TaC (space group Fm-3m, cubic), randomly placed S atoms on C sites, 6% of C sites, equivalent to 2.9 per 100 total lattice sites by DFT-PBEsol -> typical nearest-neighbor distance d(S–S) 4.82 Å, typical nearest-neighbor distance from S to C 3.11 Å, typical nearest-neighbor distance from S to Ta 2.44 Å, typical nearest-neighbor distance d(C–C) 3.12 Å, typical nearest-neighbor distance from C to Ta 2.22 Å, typical nearest-neighbor distance d(Ta–Ta) 3.02 Å